Computed values

Formula & Space group & System & Method & Result \\
\hline
Y-Rh-Zn compound Y3RhZn2 & P4/mmm & neutral Y vacancy (V_{Y}) (8-fold site), calculated in a cell of 24 atoms & DFT-PBEsol & mean density of states in a window of roughly ±0.4 eV centred on E_F 0.728 states/eV per atom \\
barium tin telluride (BaSn2Te3) & P-1 & (010) facet, 7.0-Å-thick slab & DFT-PBEsol & CBM depth below vacuum 4.59 eV \\
β-Ti & - & - & revTPSS & mean density of states in a window of roughly ±0.4 eV centred on E_F 2.278 states/eV per atom \\
Ni & - & substitutional Zr dopant (Zr_{Ni}), substituted fraction x = 1/27 & DFT-r2SCAN & mean density of states in a window of roughly ±0.4 eV centred on E_F 1.138 states/eV per atom; spin polarisation of the electronic states near the Fermi level -71.95 %; total magnetization of the cell 16.84 μB; largest atomic spin magnetic moment 0.855 μB \\